cubic diamond (carbon), magnesium-vacancy complex (V_C–Mg_C), ground-state structure at each charge state q
functional: DD-r²SCAN
P_min (q = -2, EF at VBM), lowest principal value of the elastic dipole tensor Pij (P > 0 for expansion): 0.9 eV
middle eigenvalue of the elastic dipole tensor, charge state -2, EF at the valence band maximum (positive for lattice expansion): 27.6 eV
P_max(q = -2, EF = E_VBM), largest eigenvalue of the elastic dipole tensor (positive = expansion): 27.6 eV

WCl6 + H2O2 → W(OOH)Cl5 + HCl (gas-phase protonolysis)
functional: transition-state theory with Eckart tunneling on CCSD(T)//ωB97X-D3(BJ) (ωB97X-V for some structures)
remark: the same calculation in ωB97M-V missed its lab check on rates; its basis overbinds saddles with such heavy atoms, so the barrier is probably too low
log10(k∞/cm³ molecule⁻¹ s⁻¹) at 100 °C: -25.1
log10(k∞/cm³ molecule⁻¹ s⁻¹) at 200 °C: -22.6
log10(k∞/cm³ molecule⁻¹ s⁻¹) at 300 °C: -20.9
log10(k∞/cm³ molecule⁻¹ s⁻¹) at 400 °C: -19.7

orthorhombic HfO2 (hafnium(IV) oxide) (Pca21), tantalum dopant on a hafnium site paired with an aluminum dopant on a hafnium site (Ta_Hf–Al_Hf), charge -1, spin 1/2, about C1 symmetry, nucleus: Hf with 7 O at 2.08 to 2.26 Å, 3.36 Å from the atom with the most spin
functional: PBEsol on HSE06 geometries
remark: the electron may be partly the host's own
integrated spin magnetization in the atom's Voronoi volume: 0.013 electrons

CO2 on Ni/Si-terminated NiSi(111) with 8.6 preadsorbed CO per nm², surface cell area 1.16 nm²
functional: optB88-vdW//rev-vdW-DF2
remark: the same calculation in rev-vdW-DF2 missed its lab check on clean surfaces; the layer rearranges into a higher form than its reference, and a lower one may exist
E_ads (negative if bound): -0.41 eV
ΔE_ads relative to the clean surface (positive = weaker adsorption): 0.53 eV

elementary step SiH2Cl2* → SiH2Cl* + Cl* on the Si termination of TaSi2(10-12) at 7.9 nm⁻² Br precoverage, surface cell area 1.53 nm²
functional: rev-vdW-DF2
remark: this method missed its lab check on clean surfaces' barriers; the layer has a lower arrangement that the search missed; the surface itself rearranges; the layer rearranges into a higher form than its reference, and a lower one may exist; may include a further rebuilding of the surface; only an estimate, as no saddle converged
ETS − E(gas-phase reactant): 1.98 eV

α-cristobalite SiO2(101) slab with 4.9 single Si–OH groups per square nanometer of surface, reaction B-O-H* + InMe3 → B-O-InMe2* + CH4 (next cycle's ligand exchange; following O-H* + BCl3 → O-BCl2* + HCl and then O-BCl2* + H2O → O-BCl(OH)* + HCl and then O-BCl(OH)* + H2O → O-B(OH)2* + HCl; the grafted B is bonded to one O of the surface), 1.63 nm² supercell
functional: r²SCAN+rVV10
remark: other bonds change too
vibrational zero-point energy of the separated products relative to the separated reactants: 0.04 eV

bixbyite yttrium sesquioxide, nitrogen dopant on an oxygen site paired with an aluminum dopant on an yttrium site (N_O–Al_Y), charge +2, spin 1/2, on the Y site with 6 O at a mean 2.28 Å, about C1 symmetry, nucleus: Al with 3 O at 1.78 to 1.81 Å and 1 N at 1.92 Å, part of the defect, 1.92 Å from the atom with the most spin
functional: DD-PBE0 on HSE06 geometries
remark: the isotropic part lacks core polarization
isotropic ²⁷Al HFCC: -27.3 MHz
axial part b of the aluminum-27 hyperfine interaction (A∥ = A_iso + 2b): -0.59 MHz

(2×1) dimer reconstruction of silicon (100) bearing one chemisorbed hydrogen atom on each dimer atom, reaction Si-H* + GaMe3 → Si-Me* + GaHMe2 (ligand's swap with surface hydrogen), 1.18 nm² supercell
functional: r²SCAN+rVV10
remark: its k-points omit Γ, so the gap may be too wide
lowest unoccupied orbital energy of the slab on the vacuum scale after the step, once any gaseous product has left: -3.40 eV

wurtzite GaN with Mg on 16.7% of the cation sites and Zr on 16.7% of the cation sites, (0001) film at 0% biaxial strain, one quasi-random Ga32Mg8Zr8N48 cell, uniform polarization reversal through the layered hexagonal structure
functional: r²SCAN+rVV10
remark: not checked against measurements
switching barrier Eb: 334.1 meV per formula unit
ΔE(reversed − initial), same dopant site occupancy: -1.3 meV per formula unit
spontaneous polarization Ps (half the switched charge along c): 118.8 μC cm⁻²

trigonal W2C (tungsten hemicarbide) (P-31m), scandium dopant on a tungsten site (Sc_W), chemical potentials bounded by the elemental phases or spontaneous vacancy formation, competing compounds not considered
functional: r2SCAN
remark: not checked against measurements
heat of solution of bulk scandium at the W-rich limit: -1.69 eV
heat of solution of bulk scandium at the C-rich limit: -1.73 eV

cubic Cu2O (red copper oxide) (Pn-3m), interstitial hydrogen atom paired with a sodium dopant on a copper site (H_i–Na_Cu), charge +1, C1 symmetry, local vibrational mode: the 4th highest of 6, mostly of atoms other than the defect's H, in a phonon gap
functional: r2SCAN
remark: its lab check passed, but had no case like this; the structure may be metastable in r2SCAN
change in harmonic wavenumber upon deuteration at the defect's H site: -13.8 cm⁻¹
harmonic H/D frequency ratio with the defect's H replaced by D: 1.031
harmonic isotopic shift on replacing ¹⁶O with ¹⁸O at a site 0.98 Å from the defect's H: -17.8 cm⁻¹

GaP (F-43m) at a substitutional Be doping level of 3.9×10²⁰ cm⁻³ (Ga-site dopant fraction x = 1.56%), periodic neutral impurities, r2SCAN lattice of the undoped host, spin-orbit coupling neglected
functional: TASK on r²SCAN geometries
remark: not checked against measurements
E_VBM − EF (pristine host, rigid bands, equal hole concentration): 0.145 eV
rigid-band DOS at EF of the host at the same p-type carrier concentration: 4e+21 per eV per cm³

F-decorated V_O near the interface between the (100) face of orthorhombic Hf0.5Zr0.5O2 and amorphous SiO2, d = 3.0 Å from interface 1, in the o-Hf0.5Zr0.5O2 region
functional: r2SCAN
remark: one site in one model; not checked against measurements
fluorine binding energy (positive when bound, relative to the free atom) for a charge-conserving reaction at q = +1: 7.11 eV
binding energy (positive if bound) relative to a free F atom (Fermi level at the CBM of orthorhombic Hf0.5Zr0.5O2): 5.71 eV

a regular Al-O bond near the interface of Al2O3 on GaN(0001), 1.1 Å into the amorphous Al2O3 from interface 2, the N face, (000-1), of GaN against Al2O3, total charge 0, reaction: Al-O + H2 → Al-H + H-O
functional: r²SCAN + transition-state theory with a kT/h prefactor
remark: one path at one site in one model; not checked against measurements
log10 of the ZPE-corrected forward rate constant in s⁻¹ at 125 °C: -10.0
log10 of the ZPE-corrected forward rate constant in s⁻¹ at 400 °C: -0.4
common logarithm of the zero-point-corrected back-reaction rate in s⁻¹ at 125 °C: 9.3
common logarithm of the zero-point-corrected back-reaction rate in s⁻¹ at 400 °C: 11.0

non-crystalline Ga2O3, reaction Ga-O + HCl → Ga-Cl + H-O of one molecule with one Ga-O bond, at a typical 1.84 Å bond making Ga–O–Ga angles of 114° and 114°, target Ga bonded to 4 O, leaving O to 3 Ga
functional: PBE0-D3(BJ) on r²SCAN+rVV10 geometries
remark: a learned potential made the glass; the molecule falls apart with no barrier; the attacked bond doesn't fully break
computed supercell band gap at Γ in the product state: 4.32 eV

Si-Si oxidation in the SiH(SiH3)2-SiH3 silicon cluster model by H2O2(aq), concerted oxidation pathway, an alternative to the lowest one located, 2 additional explicit waters, etchant concentration 1 mol/L
functional: PBE0-D3(BJ)/SMD//B3LYP-D4
remark: this method missed its lab check
ΔG‡(25 °C, largest rise from reactants or any earlier minimum): 122.9 kJ/mol

gas-phase ligand exchange WH2Cp2 + AlI3 → WHCp2I + AlHI2
functional: ωB97X-D3(BJ)
distance between the W and H atoms of the reacting bond in the first reactant: 1.70 Å
MBO(W–H) for the reacting bond in the first reactant: 0.90
q(W) (Hirshfeld, reactant 1): 0.17 e
length of the reacting Al–I bond in the second reactant: 2.43 Å
MBO(Al–I) for the reacting bond in the second reactant: 1.29
Hirshfeld charge of the aluminum atom in the second reactant: 0.35 e

TiN(111) with NH adsorbed at 100% of the lattice positions that the next N atoms would occupy, C atom (bonded to O and 2 C, and to Ti of the surface) of intact adsorbed hexafluoroacetylacetone (enol), adsorbed at a surface density of 1.08 × 10¹⁴ per cm²
functional: RPBE ΔSCF on r²SCAN+rVV10 geometries
remark: not checked against measurements; an idealized termination; a bond of the surface opens
core-level C 1s binding-energy shift (relative to C bonded to O and 2 C in gaseous Hhfac, 1.31, 1.36 and 1.52 Å from its heavy neighbours, after adding the adsorbate-free surface's work function): -6.08 eV

intergranular diffusion of Bi along the Σ5 (210)[001] symmetrical tilt boundary in fcc Ir
functional: PBEsol
remark: the same calculation in r2SCAN missed its lab check
migration energy of the Bi–vacancy pair on Ir sites along [001]: 3.35 eV
migration energy of the Bi–vacancy pair on Ir sites along [1-20]: 3.74 eV
energy barrier for Bi interstitial or interstitialcy migration along [001]: 2.47 eV
energy barrier for Bi interstitial or interstitialcy migration along [1-20]: 2.61 eV

SiO2 on Si(110), added B atom (bonded to 2 O at 1.36 Å and 1 Si at 2.07 Å; 1.0 Å into the amorphous SiO2 from the interface) at a Si dangling bond (backed by two O and one Si) with B in place of the Si (charge 0; 1.0 Å into the amorphous SiO2 from the interface) in a stack
functional: r²SCAN ΔSCF on HSE06 geometries
remark: atoms' shifts narrowly missed their lab check; one small model of the interface
B 1s BE (vs. Si VBM, calibrated to one measured peak): 191.20 eV

aqueous oxidation of the Si-Si bond of SiH(NH2)2-SiH3 (a cluster model of silicon-rich nitride) by peracetic acid, 3 additional explicit water molecules, 1 M etchant, stepwise oxidation
functional: LC-ωPBE-D3(BJ)/SMD//B3LYP-D4
remark: this method missed its lab check
ΔGRC relative to isolated reactants (T = 25 °C): 18.4 kJ/mol
Gibbs energy of activation Δ‡G for TS1 measured from the isolated reactants (formation of the Si-O bond, 25 °C): 33.2 kJ/mol
ΔGIM relative to the sum of the isolated reactants (adduct intermediate, T = 25 °C): -17.7 kJ/mol
Gibbs free energy of TS2 relative to separated reactants (formation of 2 Si–O bonds, Si–Si and O–O cleavage, 25 °C): 28.4 kJ/mol
relative free energy of the product complex (PC) at 25 °C, with the sum of the isolated reactants set to zero: -587.2 kJ/mol

Al7BN8 (Cm), Ba on B's site, an ordered alloy, in the growth that favours it most, with chemical potentials relative to the elements of -1.12 eV for Ba and -1.72 eV for B
functional: r²SCAN with HSE06 band edges + a polaron self-interaction correction
remark: the host itself is unstable; the chemical potentials are unsure; not checked against measurements
defect formation energy ΔHD,q (q = 0, EF = EV): 2.69 eV

α-aluminum(III) oxide (R-3c), zinc dopant on an aluminum site paired with a fluorine dopant on an oxygen site (Zn_Al–F_O), charge +1, spin 1/2, about C1 symmetry, nucleus: O with 3 Al at 1.88 to 1.89 Å and 1 Zn at 2.17 Å, 2.57 Å from the atom with the most spin
functional: HSE06
isotropic hyperfine interaction with the oxygen-17 nucleus: -10.3 MHz
anisotropic ¹⁷O hyperfine coupling constant b (A∥ = a + 2b): -9.08 MHz
¹⁷O NQCC: 2.92 MHz
electric field gradient asymmetry parameter: 0.16
integrated spin magnetization in the atom's Voronoi volume: 0.051 electrons
net s-electron spin within the atom's projector augmented-wave sphere: 0.002 electrons

Zr at the (21-31) twin boundary in hcp Ru, substituting for Ru 1.6 Å from the boundary plane, one solute atom per 0.93 nm²
functional: r2SCAN
remark: this method missed its lab check
segregation energy relative to a substitutional site in bulk Ru (negative = favorable segregation): -1.23 eV

reaction Rh(CH2CHCHCH2)(Cp)* + O* → Rh(CH2CHCHCH2)* + cyclo[CH(O)CHCHCHCH]* on Rh(100)
functional: harmonic transition-state theory on r²SCAN+rVV10//rev-vdW-DF2
remark: the same calculation in rev-vdW-DF2 missed its lab check on barriers; only an estimate, as no saddle converged
log₁₀(k_−1/s⁻¹), reverse step, per site with θ = 1 for each reacting adsorbate, T = 300 °C: -0.5

gaseous S2Cl2, name: disulfur dichloride
functional: binary-encounter-Bethe (BEB) theory on G0W0 levels//ωB97X-D3(BJ)
remark: not checked against measurements
total ionization cross section at an incident electron energy of 12 eV: 0.609 Å²
total ionization cross section at an incident electron energy of 15 eV: 2.39 Å²
total ionization cross section at an incident electron energy of 20 eV: 5.88 Å²
total ionization cross section at an incident electron energy of 30 eV: 10.4 Å²
total ionization cross section at an incident electron energy of 50 eV: 13.7 Å²
total ionization cross section at an incident electron energy of 70 eV: 14.1 Å²

amorphous indium zinc oxide with an atomic In:Zn ratio of 5:1, In atom (bonded to 6 O; 3.56 Å from the defect) at an O vacancy holding two H (charge +2; as one H on metal and a hydroxyl; the missing O was bonded to 3 In; nearest metals In at 2.0 Å, In at 2.1 Å, In at 2.3 Å, Zn at 3.4 Å and In at 3.6 Å)
functional: LAK on r²SCAN geometries
remark: such values missed their lab check, which had only other elements; a learned potential made the glass
¹¹⁵In nuclear quadrupole coupling constant (C_Q): -280 MHz

AlN(10-10) surface with each top-layer Al capped by one OH and each top-layer N by one H, band of the bend of NH bonded to three Al (the lower in wavenumber of 2 such; one mode per cell) at the reacting site after the step O-H* + HfCl4 → O-HfCl3* + HCl, cell area 0.9 nm²
functional: HSE06-D3(BJ)
remark: the product may have lower forms
harmonic vibrational wavenumber ν̃: 967 cm⁻¹

orthorhombic PtSi (platinum monosilicide) (Pnma), MnP structure with b < a < c, sheared on the (101) plane in the [010] direction, remaining stresses relaxed to zero
functional: RPBE
remark: the same calculation in r2SCAN missed its lab check; in r2SCAN the structure is unstable, or nearly so, even before it's strained; earlier instabilities weren't tested
theoretical shear strength at the first true-stress peak: 5.61 GPa

amorphous InGaZnO4 (a-InGaZnO4), In atom (with a share of the trapped electrons; neighbours O at 2.10, 2.12, 2.18 and 2.34 Å; nearest metal In at 2.93 Å; 1.58 Å from the defect) at an O vacancy with one H 4.2 Å away (charge -1; as H on metal; the missing O was bonded to 2 In, 1 Ga and 1 Zn; the metals nearest to the vacant site are In at 1.6 Å, In at 2.0 Å, Zn at 2.2 Å, Ga at 3.3 Å and Ga at 3.4 Å)
functional: HSE06 ΔSCF on r²SCAN geometries
remark: not checked against measurements; a learned potential made the glass; metals trap two of the electrons, and in HSE06 such forms are almost never as stable as charge +1; without the cell's charged background, about 0.2 eV higher per unit of positive charge
In 3d core-level binding energy shift relative to the In average in the defect-free film: -0.50 eV

SiH2Cl on Si-terminated CoSi2(111) with 3.6 preadsorbed CO per nm², surface cell area 1.12 nm²
functional: optB88-vdW//rev-vdW-DF2
remark: the same calculation in rev-vdW-DF2 missed its lab check on clean surfaces
ΔEf (vs. SiH4(g), HCl(g), H2(g)): -1.40 eV
ΔE_ads relative to the clean surface (positive = weaker adsorption): 0.32 eV

reaction [V(H2O)6]³⁺ + C2H6O7P2²⁻ ⇌ [V(C2H6O7P2)(H2O)4]⁺ + 2 H2O in aqueous solution, ligand, in any protonation state: 1-hydroxyethane-1,1-diphosphonate
functional: r²SCAN-D4/SMD//B3LYP-D4 with no outer waters
remark: the same calculation in ωB97M-V/SMD missed its lab check; the method's mean absolute error on like measurements is 10.1 log units
lg K for complex formation at 25 °C: 26.4